Calculated properties

Within HSE06@PBE, Ag incorporated on the Li sublattice (AgLi) in lithium borocarbide (No. 194) (1/18 substitution) is found to have a calculated widest band gap in the vicinity of the Fermi level of 1.446 eV and a calculated gap between the highest occupied and lowest unoccupied levels of 1.446 eV. Within r2SCAN+D3(BJ), Sc2SbAsSe4Te2 (Pm) is found to have an electron effective mass of 0.52 mₑ.